DFT results

Compound, Case, Method, Newly formed Si–Br bond distance in the product state [Å], Newly formed Si–H bond distance in the product state [Å]
H/Si(110) at a coverage of one H on every top-layer Si atom, "etch step (*Si)(*SiH)2SiBr + HBr(g) → (*SiH)2SiBr2 + *SiH (HBr breaking the Si-Si back bond), in-plane cell area of 1.25 nm²", r2SCAN+rVV10, 2.24, 1.50